Simulation summary

- Ir(111) (clean surface), surface Ir atom (bonded to 9 Ir, and to Nb of the adsorbate; level with the adsorbate-free surface's top heavy atom) beside intact adsorbed NbCl5, at a coverage of 0.98/nm²: PBEsol ΔSCF on r²SCAN+rVV10 geometries (remark: its lab check passed, but had no case like this) Ir 4f7/2 binding energy (referenced to the Fermi level, calibrated to one measured line) 60.51 eV, ΔBE(Ir 4f7/2) vs. the substrate peak -0.30 eV